Simulation summary

We ran DFT-HSE06 on the point defect W_i in rhombohedral perovskite LaAlO3 (chemical potentials referenced to the elemental phases) (remark: a lower state may be missing; the guest may have taken a host atom's site; a hybrid suits this metal reservoir poorly; not checked against measurements) and found that its formation energy (E_F = E_g/2) is 9.08 eV, its most stable charge state with the Fermi level at midgap is 5 e, its formation energy at the VBM for charge state +5 is -4.62 eV and its formation energy at the VBM for charge state +4 is -1.84 eV.

We ran r2SCAN with HSE06 band edges on Rh on Al's site in Al8SbAs7 in F-43m (an ordered alloy, on the 16e site with 3 As + 1 Sb neighbours at a mean 2.49 Å, with the pure elements as reservoirs) (remark: not checked against measurements) and found that its formation energy (E_F = E_g/2) is 2.12 eV and its most stable charge state with the Fermi level at midgap is 0.00 e.

When Er on the Ge site in orthorhombic germanium(II) selenide (μi = μi(pure element) for every species) is calculated with r2SCAN+rVV10 with HSE06 band edges (remark: the guest's 4f shell is frozen; not checked against measurements), the formation energy (E_F = E_g/2) is -3.53 eV and the most stable charge state with the Fermi level at midgap is 1 e.

When the point defect Rh_Ti in Pb2ZrTiO6 in R3m (chemical potentials referenced to the elemental phases) is calculated with rev-vdW-DF2 with HSE06 band edges (remark: not checked against measurements), the formation energy (E_F = E_g/2) is 7.11 eV and the most stable charge state with the Fermi level at midgap is -1 e.

We ran r2SCAN with HSE06 band edges on the point defect Ag_i in cuprite (Cu2O) (chemical potentials referenced to the elemental phases) (remark: a lower state may be missing; not checked against measurements) and found that its formation energy (E_F = E_g/2) is 2.35 eV and its most stable charge state with the Fermi level at midgap is 1 e.

We ran rev-vdW-DF2 with HSE06 band edges on W on Al's site in Al2SbAs in P-4m2 (an ordered alloy, with the pure elements as reservoirs) (remark: not checked against measurements) and found that its formation energy (E_F = E_g/2) is 3.97 eV and its most stable charge state with the Fermi level at midgap is 1 e.

We ran r2SCAN with HSE06 band edges on Ag on B's site in cubic BAs in F-43m (with the pure elements as reservoirs) (remark: not checked against measurements) and found that its formation energy (E_F = E_g/2) is 4.20 eV and its most stable charge state with the Fermi level at midgap is 0.00 e.

We ran rev-vdW-DF2 with HSE06 band edges on the point defect Ar_i in InN (chemical potentials referenced to the elemental phases) (remark: an unsure finite-size correction; a lower state may be missing; not checked against measurements) and found that its formation energy (E_F = E_g/2) is 5.96 eV and its most stable charge state with the Fermi level at midgap is 0.00 e.

When Al on Zn's site in MgZn7Se8 in F-43m (an ordered alloy, on the 24g site with 4 Se neighbours at a mean 2.46 Å, with the pure elements as reservoirs) is calculated with r2SCAN with HSE06 band edges (remark: not checked against measurements), the formation energy (E_F = E_g/2) is -0.42 eV and the most stable charge state with the Fermi level at midgap is 1 e.

We ran rev-vdW-DF2 with HSE06 band edges on the point defect Ca_Ga in Ga7AlAs8 in F-43m (ordered alloy, site 24g, 4 × As at ⟨d⟩ = 2.46 Å, μ_i = μ_i(elemental) for every species) (remark: not checked against measurements) and found that its formation energy (E_F = E_g/2) is 0.42 eV and its most stable charge state with the Fermi level at midgap is -1 e.

When the point defect Ta_Ge in Ge4Se3S in P-1 (ordered alloy, site 2i, nearest neighbors S ×1 and Se ×2, mean distance 2.53 Å, μ set to pure-element values) is calculated with r2SCAN+rVV10 with HSE06 band edges (remark: not checked against measurements), the formation energy (E_F = E_g/2) is 0.74 eV and the most stable charge state with the Fermi level at midgap is 0.00 e.

We ran DFT-HSE06 on Cr on Pb's site in galena (PbS) in Fm-3m (with the pure elements as reservoirs) (remark: a hybrid suits this metal reservoir poorly; not checked against measurements) and found that its formation energy (E_F = E_g/2) is -0.33 eV, its most stable charge state with the Fermi level at midgap is 0.00 e, its formation energy at the VBM for charge state +1 is -0.61 eV and its formation energy at the VBM for charge state 0 is -0.33 eV.